DFT results

Hf-Nb-Ru compound Hf2Nb2Ru in I4/mmm / DFT (r2SCAN) / imaginary part of the interband dielectric function at 3 eV: 18 / imaginary part of the interband dielectric function at 5 eV: 15